{"formula": "wurtzite aluminum nitride", "case": "Si–N defect pair (Si_Al–N_i), charge +1, spin 1/2, about Cs symmetry, nucleus: Al with 5 N at 1.90 to 2.17 Å, 2.17 Å from the atom with the most spin", "xc": "DFT-HSE06", "remark": "the sign means little, as η is near 1", "e²qQ/h of ²⁷Al [MHz]": -3.60, "electric field gradient asymmetry parameter": 0.95}
{"formula": "corundum (aluminum oxide)", "case": "La–Y defect pair (LaAl–YAl), charge -1, spin 1/2, about C1 symmetry, nucleus: Al with 6 O at 1.83 to 2.01 Å, 2.98 Å from the atom with the most spin", "xc": "DD-PBE0 on HSE06 geometries", "e²qQ/h of ²⁷Al [MHz]": -4.46, "Voronoi spin population of the atom [electrons]": 0.003}